TiO(SeO4) (Pnma) by r2SCAN shifted to the HSE06 gap => real part of the refractive index for E ∥ a at 589 nm 1.87, n_b(589 nm) 2.07, c-axis refractive index at 589 nm 1.92
Cd3SnCl8 (R-3m) by HSE06 hybrid DFT => calculated E_g 3.34 eV